Computed values

At the WC level, B₆TiV₂ (space group R3̄m, no. 166) (remark: doubtful: it includes the strain energy of another functional's geometry) shows an energy of mixing from TiB2 and VB2 in the P6/mmm structure of 4.552 meV/atom.